[r2SCAN] orthorhombic Ba2HgSb2 (Cmc21), (100) surface plane, 7.3 Å slab: ionization potential = 3.78 eV
[HISS] Pb6Se5 (C2/m), (010) surface, 6.3 Å film (remark: doubtful: this k-mesh is coarse for a metal): ionization potential = 5.18 eV
[HSE06] hexagonal PRbZn (P63/mmc), (11-20) surface plane, 8.1 Å slab: ionization potential = 3.85 eV
[PBEsol] monoclinic Ag2Cr2S6Sn (C2/m), (010) surface plane, 10.7 Å slab: ionization potential = 5.18 eV
[r2SCAN+D3(BJ)] monoclinic Pt2S3Se (P21/m), 2D sheet, 1 monolayer: ionization potential = 6.34 eV
[HSE06] monoclinic Pb3S5Zn2 (C2/m), (010) surface plane, 6.1 Å slab: ionization potential = 5.43 eV
[HISS+SOC] monoclinic BaBr2HgO2Pb (Cm), (010) surface plane, 8.2 Å slab: ionization potential = 6.23 eV
[r2SCAN+D3(BJ)] orthorhombic CaS5Sn2 (Pmmn), 2D sheet, 3-layer slab: ionization potential = 6.59 eV
[PBEsol] trigonal GeO6PbTe (P312), (11-20) surface plane, 5.1 Å slab: ionization potential = 6.65 eV
[HSE06] orthorhombic Ca2O4Pt (Pbam), (100) surface plane, 8.6 Å slab: ionization potential = 5.12 eV
[r2SCAN+rVV10] monoclinic BiSbSeTe2 (Cm), 2D sheet, 2-layer slab (remark: doubtful): ionization potential = 5.72 eV
[HSE06] Ga3In3STe5, neutral gallium vacancy defect (next to 1 In and 3 Te) in a sheet, supercell of 60 atoms (remark: doubtful): ionization potential = 5.58 eV
[OFR2] cubic AlCl6Fr2Na (Fm-3m), (110) surface plane, 14.6 Å slab: ionization potential = 6.37 eV
[HSE06] monoclinic InSbTe4 (C2/m), (010) surface plane, 6.5 Å slab (remark: doubtful: this k-mesh is coarse for a metal): ionization potential = 5.17 eV
[HSE06] SnGe (P63/mmc), (0001) surface, 14.1 Å film, hydrogen-capped: ionization potential = 4.69 eV
[HSE06] monoclinic B2Ba2CoO6 (C2/m), (100) surface plane, 4.2 Å slab (remark: not the ground state): ionization potential = 4.27 eV
[HSE12] orthorhombic HfO2 (Pmn21), (100) surface plane, 8.5 Å slab: ionization potential = 6.45 eV
[r2SCAN+SOC] Cs2ThH2S4 (P-1), (110) surface, 13.1 Å film: ionization potential = 4.92 eV
[HSE06] Cl4NaOTa, 2D sheet: ionization potential = 8.85 eV
[PBEsol+D3] monoclinic F2H3K5 (C2/m), (110) surface plane, 14.6 Å slab: ionization potential = 3.22 eV
[r2SCAN] orthorhombic BeSiN2 (Pna21), (010) surface, 11.5 Å film: ionization potential = 6.55 eV
[PBEsol] S3Sn2, 2D sheet: ionization potential = 5.54 eV
[r2SCAN+rVV10] Ba2NiN2 (I4/mmm), (001) surface, 12.6 Å film: ionization potential = 1.64 eV
[HSE06] tetragonal FO3ScSr2 (P4/nmm), (100) surface plane, 4.0 Å slab: ionization potential = 5.56 eV